Computed values

Q: What does HSE06@PBE give for defect stannite ZnIn2Se4(1 0 1) (10.5-Å-thick slab)?
A: The electron affinity is 4.57 eV.